Calculated properties

Hf4C2BiP [P-6m2]
functional: r²SCAN
C11: 275 GPa
C12: 99.2 GPa
C13: 93.5 GPa
C33: 270 GPa
C44: 92.5 GPa

Lu2MoO6 [C2/c]
functional: r²SCAN
C46: 10.5 GPa

TlBi2O4Br [P4/mmm]
functional: r²SCAN
C11: 148 GPa
C12: 95.6 GPa
C13: 32.9 GPa
C33: 82.4 GPa
C44: 4.5 GPa
C66: 79.8 GPa

Ho2NiGe6 [Amm2]
functional: r²SCAN
C44: 66.2 GPa
C55: 56.2 GPa
C66: 70.3 GPa

La2Ni3ZnGe4 [P-4m2]
functional: r²SCAN
C11: 196 GPa
C12: 53.3 GPa
C13: 84.9 GPa
C33: 170 GPa
C44: 72.3 GPa
C66: 45.2 GPa

Ru2As3P [Pm]
functional: r²SCAN
C11: 344 GPa
C12: 112 GPa
C13: 106 GPa
C22: 280 GPa
C23: 43.0 GPa
C33: 415 GPa

La2Ti2O5Se2 [C2/m]
functional: r²SCAN
C11: 193 GPa
C12: -6.2 GPa
C13: 59.4 GPa
C22: 208 GPa
C23: 60.5 GPa
C33: 92.9 GPa

CaNi5Ge2 [Immm]
functional: r²SCAN
C44: 43.9 GPa
C55: 97.4 GPa
C66: 62.0 GPa

Sr2GaSbSe5 [Cmc21]
functional: r²SCAN+rVV10
C11: 95.3 GPa
C12: 27.8 GPa
C13: 32.5 GPa
C22: 62.4 GPa
C23: 38.7 GPa
C33: 57.4 GPa

CuScSn2S5 [Cmc21]
functional: r²SCAN
C44: 22.0 GPa
C55: 29.0 GPa
C66: 21.3 GPa

Sc2SiS [Cmcm]
functional: r²SCAN
C11: 180 GPa
C12: 49.2 GPa
C13: 81.8 GPa
C22: 234 GPa
C23: 33.2 GPa
C33: 197 GPa

Ba2ZnScSe5 [Cmc21]
functional: r²SCAN+rVV10
C11: 87.1 GPa
C12: 27.2 GPa
C13: 37.3 GPa
C22: 47.9 GPa
C23: 33.0 GPa
C33: 59.1 GPa

NaYb(BH4)4 [C2/c]
functional: r²SCAN
C11: 20.0 GPa
C12: 5.2 GPa
C13: 5.2 GPa
C22: 16.8 GPa
C23: 2.2 GPa
C33: 10.0 GPa

Fr2TeO2F4 [C2/m]
functional: r²SCAN
C11: 42.7 GPa
C12: 20.9 GPa
C13: 13.4 GPa
C22: 41.0 GPa
C23: 14.6 GPa
C33: 27.1 GPa

C24H20Cd2Cl2N12O2 [P-1]
functional: r²SCAN+rVV10
C24: 2.9 GPa
C25: -1.1 GPa
C26: 2.0 GPa
C34: 3.3 GPa
C35: -3.9 GPa
C36: -0.6 GPa

ordered Mg3In0.5Al0.5 [P4/mmm]
functional: r²SCAN
C11: 74.4 GPa
C12: 33.0 GPa
C13: 32.2 GPa
C33: 74.7 GPa
C44: 26.9 GPa
C66: 28.3 GPa

BaSrFe2O6 [P4/mmm]
functional: r²SCAN+U
C11: 263 GPa
C12: 106 GPa
C13: 102 GPa
C33: 263 GPa
C44: 111 GPa
C66: 114 GPa

C2H4BrN3 [P21/c]
functional: r²SCAN+rVV10
C11: 26.1 GPa
C12: 17.3 GPa
C13: 15.1 GPa
C22: 20.1 GPa
C23: 10.7 GPa
C33: 32.0 GPa

Y2CrZnC [P4/mmm]
functional: r²SCAN
C11: 200 GPa
C12: 21.7 GPa
C13: 37.1 GPa
C33: 246 GPa
C44: 58.9 GPa
C66: 41.7 GPa

ZnCoPdO4 [Imma]
functional: r²SCAN+U
C11: 234 GPa
C12: 105 GPa
C13: 139 GPa
C22: 302 GPa
C23: 146 GPa
C33: 227 GPa

Ba4AlNbO8 [P21/c]
functional: r²SCAN
C44: 37.8 GPa
C55: 42.1 GPa
C66: 39.5 GPa
C15: 1.8 GPa
C25: -2.4 GPa
C35: 17.3 GPa

Y2Mo3Ge4 [Pnma]
functional: r²SCAN
C11: 265 GPa
C12: 81.3 GPa
C13: 90.3 GPa
C22: 280 GPa
C23: 95.6 GPa
C33: 251 GPa

Y2Sb2O [C2/m]
functional: r²SCAN+rVV10
C44: 47.2 GPa
C55: 22.8 GPa
C66: 41.5 GPa
C15: -5.4 GPa
C25: -17.5 GPa
C35: -5.6 GPa

Sm4Fe3B6 [C2/m]
functional: r²SCAN
C46: -2.8 GPa

Co3Si [Fm-3m]
functional: r²SCAN
C11: 302 GPa
C12: 187 GPa
C44: 149 GPa

C8H18N2O4 [P-1]
functional: r²SCAN+rVV10
C44: 8.1 GPa
C55: 11.9 GPa
C66: 5.8 GPa
C14: -0.8 GPa
C15: -0.6 GPa
C16: -1.5 GPa

CaZnO2 [Pnma]
functional: r²SCAN
C44: 59.8 GPa
C55: 38.7 GPa
C66: 62.1 GPa

CaLaAgFeO6 [P1]
functional: r²SCAN+U
C24: -8.0 GPa
C25: 10.0 GPa
C26: -23.2 GPa
C34: -7.2 GPa
C35: -23.9 GPa
C36: -19.0 GPa

LaCoNiGe2 [I-4m2]
functional: r²SCAN
C11: 214 GPa
C12: 54.5 GPa
C13: 74.1 GPa
C33: 160 GPa
C44: 77.9 GPa
C66: 64.9 GPa

FeTeCl7 [P1]
functional: r²SCAN+U+rVV10
C44: 6.2 GPa
C55: 6.1 GPa
C66: 7.3 GPa
C14: 0.3 GPa
C15: -0.9 GPa
C16: 0.6 GPa

Pd2AgAl [P4/mmm]
functional: r²SCAN
C11: 215 GPa
C12: 104 GPa
C13: 128 GPa
C33: 178 GPa
C44: 73.0 GPa
C66: 47.9 GPa

Co5Ir [C2/m]
functional: r²SCAN
C11: 358 GPa
C12: 174 GPa
C13: 124 GPa
C22: 276 GPa
C23: 177 GPa
C33: 363 GPa